Compound, System, Method, Remark, Result
α-NaS, "substitutional Br impurity at the S site (site 2 of 2), 5.56% Br doping", GGA-PBE, -, a 7.598 Å; length of lattice vector c 5.600 Å; mean dopant–nearest-neighbour distance 2.923 Å; relative change in mean atomic volume 2.046 %
HfTe2, "neutral Hf vacancy in a sheet, 36-site supercell, μ_Te at the Te-rich limit", GGA-PBE, doubtful: it includes the strain energy of another functional's geometry, formation energy E_f 1.74 eV